Formula  Space group  System  Functional  Remark  Mean electron effective mass [electron masses]  experimental value
CsRbPb₂Cl₆  P4/mmm  -  PBEsol  -  0.25  -
CsRbMnHgF₆  P4/nmm  -  PBEsol  doubtful  2.53  -
ordered AlP₀.₅As₀.₅  R3m  -  r2SCAN  -  0.32  -
ordered Mg₀.₂₅Zn₀.₇₅O  P3m1  (0001)-plane biaxial strain: -1.6%  WC  -  0.20  -
Al₃Ga₂P₄As  R3m  -  LDA  -  0.35  -
alpha-dilithium oxide  -  under 1.5 GPa  GLLB-SC  -  0.58  -
Ba2TiSnO6  Fm-3m  -  PBEsol  -  0.47  -
SnGe₆SeTe₆  Cm  -  r2SCAN  -  0.27  -
TaMo2ReS8  Pmm2  -  PBE+D3(BJ)  -  0.62  -
LaYAl₂O₆  R32  -  PBEsol  -  1.24  -
ordered AlTe₀.₅Se₀.₅  R3m  -  optB88-vdW  doubtful  0.44  -
Ge₂PBr  -  free-standing 2D crystal, in-plane strain: +1%, biaxial  LDA  -  0.18  -
HfPtS2Se2  Imm2  -  PBE  -  0.40  -
TaSbO₅  I4mm  -  PBE  -  0.98  -
BaCa₂Sn₃O₉  P4/mmm  -  SCAN  -  0.23  -
Al₃B₃N₅P  P3m1  -  r2SCAN+D3(BJ)  -  0.31  -
TiO2  P6222  -  r2SCAN+D3(BJ)  -  1.21  TiO2 (anatase, I41/amd): electron mass = 1 m_e (single crystal)
HfSi₄C₅  P3m1  -  optB88-vdW  -  0.82  -
In₄Ga₄SSe₇  P3m1  under 2 GPa  PBE+D3(BJ)  -  0.09  -
CdSnGe2O7  C2  -0.8% biaxial strain in the (001) plane  r2SCAN  -  0.27  -
Ca2NF  P-3m1  -  r2SCAN  -  0.39  -
Pb3ZrTi2O9  Pmm2  +3% biaxial strain in the (100) plane  LDA  doubtful  1.12  -
Cs₂PtC₂  P3̄m1  +4.5% strain along [0001], no Poisson relaxation  PBEsol  -  0.42  -
Li₂BiNbO₆  R3̄  -  PBE  -  0.74  -